Calculated properties

aqueous conversion of [Cu(C3H4N2)2(OH)(H2O)2]⁺ (square pyramidal, doublet, ligand bound by 2 ring N, protonated at ring N ×2) to [Cu(C3H3N2)(C3H4N2)(H2O)3]⁺ (square pyramidal, doublet, ligand bound by 2 ring N, protonated at ring N), balanced by liquid water; ligand, in any protonation state: pyrazole by ωB97M-V/SMD//B3LYP-D4 with 12 explicit outer waters and a learned potential's vibrations (remark: not checked against measurements; unsure by about 10 kJ/mol) → Gibbs energy change under standard-state conditions at 25 °C 8.0 kJ/mol
aqueous conversion of [Zn(C3H4N2)3(H2O)3]²⁺ (octahedral, singlet, ligand bound by 3 ring N, protonated at ring N ×3) to [Zn(C3H4N2)3(H2O)2]²⁺ (trigonal bipyramidal, singlet, ligand bound by 3 ring N, protonated at ring N ×3), balanced by liquid water; ligand, in any protonation state: imidazole by r2SCAN-D4/SMD//B3LYP-D4 with no outer waters (remark: not checked against measurements) → Gibbs energy change under standard-state conditions at 25 °C -12.0 kJ/mol
the aqueous conversion of [Ce(C6H5O7)(OH)(H2O)4] (square antiprismatic, singlet, ligand bound by 1 alcohol O and 2 carboxyl O, protonated at carboxyl O) to [Ce(C6H5O7)(OH)(H2O)3] (capped octahedral, singlet, ligand bound by 1 alcohol O and 2 carboxyl O, protonated at carboxyl O), balanced by liquid water; ligand, in any protonation state: citrate by LC-ωPBE-D3(BJ)/SMD//B3LYP-D4 with no outer waters (remark: not checked against measurements) → Gibbs energy change under standard-state conditions at 25 °C -4.5 kJ/mol
the aqueous conversion of [NiF(H2O)5]²⁺ (octahedral, doublet) to [Ni(HF)(OH)(H2O)4]²⁺ (octahedral, quartet), balanced by liquid water by ωB97M-V/SMD//B3LYP-D4 with no outer waters (remark: not checked against measurements) → Gibbs energy change under standard-state conditions at 25 °C 7.1 kJ/mol